Calculated properties

[r2SCAN shifted to the HSE06 gap] trigonal PbTiWO6 in P-31c: optical absorption edge at 1 μm⁻¹ (direct transitions only) = 3.72 eV, theoretical absorption edge offset above Eg = 0.89 eV, optical absorption edge at 10 μm⁻¹ (direct transitions only) = 4.16 eV, direct absorption coefficient at 589 nm = 0.00 per μm, limiting efficiency of a 0.5-micrometre-thick solar cell based on the direct absorption spectrum = 0.8 %
[r2SCAN+rVV10 shifted to the HSE06 gap] CaCl2·4H2O in P-1: optical absorption edge at 1 μm⁻¹ (direct transitions only) = 6.89 eV, theoretical absorption edge offset above Eg = 0.10 eV, optical absorption edge at 10 μm⁻¹ (direct transitions only) = 7.76 eV, direct absorption coefficient at 589 nm = 0.00 per μm, limiting efficiency of a 0.5-micrometre-thick solar cell based on the direct absorption spectrum = 0.0 %
[r2SCAN shifted to the HSE06 gap] rhombohedral aluminium fluoride: optical absorption edge at 1 μm⁻¹ (direct transitions only) = 10.99 eV, theoretical absorption edge offset above Eg = 0.48 eV, optical absorption edge at 10 μm⁻¹ (direct transitions only) = 11.35 eV, direct absorption coefficient at 589 nm = 0.00 per μm, limiting efficiency of a 0.5-micrometre-thick solar cell based on the direct absorption spectrum = 0.0 %
[r2SCAN+rVV10 shifted to the HSE06 gap] trigonal Sc3SBr4Cl3 in P3m1: optical absorption edge at 1 μm⁻¹ (direct transitions only) = 3.87 eV, theoretical absorption edge offset above Eg = 0.03 eV, optical absorption edge at 10 μm⁻¹ (direct transitions only) = 4.33 eV, direct absorption coefficient at 589 nm = 0.00 per μm, limiting efficiency of a 0.5-micrometre-thick solar cell based on the direct absorption spectrum = 0.1 %
[r2SCAN+rVV10 shifted to the HSE06 gap] kurnakovite (MgB3O3(OH)5·5H2O): optical absorption edge at 1 μm⁻¹ (direct transitions only) = 7.90 eV, theoretical absorption edge offset above Eg = 0.79 eV, optical absorption edge at 10 μm⁻¹ (direct transitions only) = 8.71 eV, direct absorption coefficient at 589 nm = 0.00 per μm, limiting efficiency of a 0.5-micrometre-thick solar cell based on the direct absorption spectrum = 0.0 %
[r2SCAN shifted to the HSE06 gap + spin-orbit coupling] triclinic TlBi2Cl7 in P-1: optical absorption edge at 1 μm⁻¹ (direct transitions only) = 3.42 eV, theoretical absorption edge offset above Eg = 0.08 eV, optical absorption edge at 10 μm⁻¹ (direct transitions only) = 3.67 eV, direct absorption coefficient at 589 nm = 0.00 per μm, limiting efficiency of a 0.5-micrometre-thick solar cell based on the direct absorption spectrum = 1.5 %
[r2SCAN shifted to the HSE06 gap + spin-orbit coupling] Na2UO4 in Cmmm: optical absorption edge at 1 μm⁻¹ (direct transitions only) = 4.27 eV, theoretical absorption edge offset above Eg = 0.56 eV, optical absorption edge at 10 μm⁻¹ (direct transitions only) = 4.64 eV, direct absorption coefficient at 589 nm = 0.00 per μm, limiting efficiency of a 0.5-micrometre-thick solar cell based on the direct absorption spectrum = 0.2 %
[r2SCAN+rVV10 shifted to the HSE06 gap] rhombohedral RbNaCa2Cl6 in R3: optical absorption edge at 1 μm⁻¹ (direct transitions only) = 6.79 eV, theoretical absorption edge offset above Eg = 0.09 eV, optical absorption edge at 10 μm⁻¹ (direct transitions only) = 7.46 eV, direct absorption coefficient at 589 nm = 0.00 per μm, limiting efficiency of a 0.5-micrometre-thick solar cell based on the direct absorption spectrum = 0.0 %
[r2SCAN shifted to the HSE06 gap] orthorhombic NaLuBeSe3 in Cmcm: optical absorption edge at 1 μm⁻¹ (direct transitions only) = 3.12 eV, theoretical absorption edge offset above Eg = 0.15 eV, optical absorption edge at 10 μm⁻¹ (direct transitions only) = 3.68 eV, direct absorption coefficient at 589 nm = 0.00 per μm, limiting efficiency of a 0.5-micrometre-thick solar cell based on the direct absorption spectrum = 3.2 %
[r2SCAN shifted to the HSE06 gap] Ba2V2O7 in P-1: optical absorption edge at 1 μm⁻¹ (direct transitions only) = 4.50 eV, theoretical absorption edge offset above Eg = 0.04 eV, optical absorption edge at 10 μm⁻¹ (direct transitions only) = 4.88 eV, direct absorption coefficient at 589 nm = 0.00 per μm, limiting efficiency of a 0.5-micrometre-thick solar cell based on the direct absorption spectrum = 0.0 %
[r2SCAN shifted to the HSE06 gap] monoclinic Y2MoO6: optical absorption edge at 1 μm⁻¹ (direct transitions only) = 4.03 eV, theoretical absorption edge offset above Eg = 0.60 eV, optical absorption edge at 10 μm⁻¹ (direct transitions only) = 4.38 eV, direct absorption coefficient at 589 nm = 0.00 per μm, limiting efficiency of a 0.5-micrometre-thick solar cell based on the direct absorption spectrum = 0.2 %
[r2SCAN+rVV10 shifted to the HSE06 gap] monoclinic CsK2TlCl4 in P2/m: optical absorption edge at 1 μm⁻¹ (direct transitions only) = 5.18 eV, theoretical absorption edge offset above Eg = 0.14 eV, optical absorption edge at 10 μm⁻¹ (direct transitions only) = 5.45 eV, direct absorption coefficient at 589 nm = 0.00 per μm, limiting efficiency of a 0.5-micrometre-thick solar cell based on the direct absorption spectrum = 0.0 %
[r2SCAN+rVV10 shifted to the HSE06 gap] monoclinic Ca4Te3I2 in C2/m: optical absorption edge at 1 μm⁻¹ (direct transitions only) = 3.41 eV, theoretical absorption edge offset above Eg = 0.56 eV, optical absorption edge at 10 μm⁻¹ (direct transitions only) = 3.68 eV, direct absorption coefficient at 589 nm = 0.00 per μm, limiting efficiency of a 0.5-micrometre-thick solar cell based on the direct absorption spectrum = 1.7 %
[r2SCAN+U+rVV10 shifted to the HSE06 gap] monoclinic Ca2PbCoCl8 in P2/m: optical absorption edge at 1 μm⁻¹ (direct transitions only) = 3.98 eV, theoretical absorption edge offset above Eg = 0.11 eV, optical absorption edge at 10 μm⁻¹ (direct transitions only) = 5.70 eV, direct absorption coefficient at 589 nm = 0.00 per μm, limiting efficiency of a 0.5-micrometre-thick solar cell based on the direct absorption spectrum = 0.1 %
[r2SCAN shifted to the HSE06 gap] monoclinic barium thiocyanate in C2/c: optical absorption edge at 1 μm⁻¹ (direct transitions only) = 5.19 eV, theoretical absorption edge offset above Eg = 0.07 eV, optical absorption edge at 10 μm⁻¹ (direct transitions only) = 5.41 eV, direct absorption coefficient at 589 nm = 0.00 per μm, limiting efficiency of a 0.5-micrometre-thick solar cell based on the direct absorption spectrum = 0.0 %
[r2SCAN+rVV10 shifted to the HSE06 gap] monoclinic C17H17BrO5 in P2_1: optical absorption edge at 1 μm⁻¹ (direct transitions only) = 4.63 eV, theoretical absorption edge offset above Eg = 0.00 eV, optical absorption edge at 10 μm⁻¹ (direct transitions only) = 4.70 eV, direct absorption coefficient at 589 nm = 0.00 per μm, limiting efficiency of a 0.5-micrometre-thick solar cell based on the direct absorption spectrum = 0.0 %
[r2SCAN+rVV10 shifted to the HSE06 gap] K2PbBeBr6 in R3: optical absorption edge at 1 μm⁻¹ (direct transitions only) = 4.74 eV, theoretical absorption edge offset above Eg = 0.10 eV, optical absorption edge at 10 μm⁻¹ (direct transitions only) = 4.82 eV, direct absorption coefficient at 589 nm = 0.00 per μm, limiting efficiency of a 0.5-micrometre-thick solar cell based on the direct absorption spectrum = 0.0 %
[r2SCAN+rVV10 shifted to the HSE06 gap] KTl5Cl6 in C2/m: optical absorption edge at 1 μm⁻¹ (direct transitions only) = 3.53 eV, theoretical absorption edge offset above Eg = 0.03 eV, optical absorption edge at 10 μm⁻¹ (direct transitions only) = 4.19 eV, direct absorption coefficient at 589 nm = 0.00 per μm, limiting efficiency of a 0.5-micrometre-thick solar cell based on the direct absorption spectrum = 1.1 %
[r2SCAN shifted to the HSE06 gap] monoclinic NaLiTlF5 in C2/c: optical absorption edge at 1 μm⁻¹ (direct transitions only) = 5.75 eV, theoretical absorption edge offset above Eg = 0.60 eV, optical absorption edge at 10 μm⁻¹ (direct transitions only) = 6.13 eV, direct absorption coefficient at 589 nm = 0.00 per μm, limiting efficiency of a 0.5-micrometre-thick solar cell based on the direct absorption spectrum = 0.0 %
[r2SCAN+rVV10 shifted to the HSE06 gap] Ba3Sc2O5I2 in I4/mmm: optical absorption edge at 1 μm⁻¹ (direct transitions only) = 5.20 eV, theoretical absorption edge offset above Eg = 0.32 eV, optical absorption edge at 10 μm⁻¹ (direct transitions only) = 5.64 eV, direct absorption coefficient at 589 nm = 0.00 per μm, limiting efficiency of a 0.5-micrometre-thick solar cell based on the direct absorption spectrum = 0.0 %
[r2SCAN shifted to the HSE06 gap] hexagonal Li3Co2H9 in P6_3/mmc: optical absorption edge at 1 μm⁻¹ (direct transitions only) = 3.55 eV, theoretical absorption edge offset above Eg = 0.16 eV, optical absorption edge at 10 μm⁻¹ (direct transitions only) = 3.67 eV, direct absorption coefficient at 589 nm = 0.00 per μm, limiting efficiency of a 0.5-micrometre-thick solar cell based on the direct absorption spectrum = 1.1 %
[r2SCAN+U+rVV10 shifted to the HSE06 gap] trigonal MnSnVCl6 in P-31c: optical absorption edge at 1 μm⁻¹ (direct transitions only) = 3.41 eV, theoretical absorption edge offset above Eg = 0.15 eV, optical absorption edge at 10 μm⁻¹ (direct transitions only) = 3.71 eV, direct absorption coefficient at 589 nm = 0.00 per μm, limiting efficiency of a 0.5-micrometre-thick solar cell based on the direct absorption spectrum = 1.6 %
[r2SCAN+rVV10 shifted to the HSE06 gap] monoclinic C13H18N2O in P2_1: optical absorption edge at 1 μm⁻¹ (direct transitions only) = 4.54 eV, theoretical absorption edge offset above Eg = 0.10 eV, optical absorption edge at 10 μm⁻¹ (direct transitions only) = 5.77 eV, direct absorption coefficient at 589 nm = 0.00 per μm, limiting efficiency of a 0.5-micrometre-thick solar cell based on the direct absorption spectrum = 0.0 %
[r2SCAN shifted to the HSE06 gap] NdPO4 in P21/c (remark: 4f levels left out): optical absorption edge at 1 μm⁻¹ (direct transitions only) = 7.70 eV, theoretical absorption edge offset above Eg = 0.21 eV, optical absorption edge at 10 μm⁻¹ (direct transitions only) = 7.96 eV, direct absorption coefficient at 589 nm = 0.00 per μm, limiting efficiency of a 0.5-micrometre-thick solar cell based on the direct absorption spectrum = 0.0 %
[r2SCAN+rVV10 shifted to the HSE06 gap] Sr2ScO3Br in P4/nmm: optical absorption edge at 1 μm⁻¹ (direct transitions only) = 5.94 eV, theoretical absorption edge offset above Eg = 0.41 eV, optical absorption edge at 10 μm⁻¹ (direct transitions only) = 6.43 eV, direct absorption coefficient at 589 nm = 0.00 per μm, limiting efficiency of a 0.5-micrometre-thick solar cell based on the direct absorption spectrum = 0.0 %
[r2SCAN shifted to the HSE06 gap] orthorhombic Ca3ZnO4 in Pmn2_1: optical absorption edge at 1 μm⁻¹ (direct transitions only) = 4.25 eV, theoretical absorption edge offset above Eg = 0.28 eV, optical absorption edge at 10 μm⁻¹ (direct transitions only) = 5.25 eV, direct absorption coefficient at 589 nm = 0.00 per μm, limiting efficiency of a 0.5-micrometre-thick solar cell based on the direct absorption spectrum = 0.0 %
[r2SCAN+U+rVV10 shifted to the HSE06 gap] trigonal Rb3CdMn2Cl9 in P-3m1: optical absorption edge at 1 μm⁻¹ (direct transitions only) = 4.49 eV, theoretical absorption edge offset above Eg = 0.32 eV, optical absorption edge at 10 μm⁻¹ (direct transitions only) = 5.50 eV, direct absorption coefficient at 589 nm = 0.00 per μm, limiting efficiency of a 0.5-micrometre-thick solar cell based on the direct absorption spectrum = 0.0 %
[r2SCAN+U shifted to the HSE06 gap] monoclinic Sr(VO)2(PO4)2·4H2O in Cc: optical absorption edge at 1 μm⁻¹ (direct transitions only) = 4.09 eV, theoretical absorption edge offset above Eg = 0.29 eV, optical absorption edge at 10 μm⁻¹ (direct transitions only) = 6.52 eV, direct absorption coefficient at 589 nm = 0.00 per μm, limiting efficiency of a 0.5-micrometre-thick solar cell based on the direct absorption spectrum = 0.0 %
[r2SCAN shifted to the HSE06 gap] RbLaCu2F8 in I422: optical absorption edge at 1 μm⁻¹ (direct transitions only) = 5.55 eV, theoretical absorption edge offset above Eg = 0.08 eV, optical absorption edge at 10 μm⁻¹ (direct transitions only) = 5.61 eV, direct absorption coefficient at 589 nm = 0.00 per μm, limiting efficiency of a 0.5-micrometre-thick solar cell based on the direct absorption spectrum = 0.0 %
[r2SCAN+rVV10 shifted to the HSE06 gap] tetragonal PaBr4F in I4/m: optical absorption edge at 1 μm⁻¹ (direct transitions only) = 3.36 eV, theoretical absorption edge offset above Eg = 0.17 eV, optical absorption edge at 10 μm⁻¹ (direct transitions only) = 3.55 eV, direct absorption coefficient at 589 nm = 0.00 per μm, limiting efficiency of a 0.5-micrometre-thick solar cell based on the direct absorption spectrum = 1.7 %
[r2SCAN shifted to the HSE06 gap] tetragonal MgZnO2 in I-42d: optical absorption edge at 1 μm⁻¹ (direct transitions only) = 3.79 eV, theoretical absorption edge offset above Eg = 0.04 eV, optical absorption edge at 10 μm⁻¹ (direct transitions only) = 4.41 eV, direct absorption coefficient at 589 nm = 0.00 per μm, limiting efficiency of a 0.5-micrometre-thick solar cell based on the direct absorption spectrum = 0.3 %
[r2SCAN+rVV10 shifted to the HSE06 gap] C15H13NO7S in P-1: optical absorption edge at 1 μm⁻¹ (direct transitions only) = 3.15 eV, theoretical absorption edge offset above Eg = 0.05 eV, optical absorption edge at 10 μm⁻¹ (direct transitions only) = 3.17 eV, direct absorption coefficient at 589 nm = 0.00 per μm, limiting efficiency of a 0.5-micrometre-thick solar cell based on the direct absorption spectrum = 3.0 %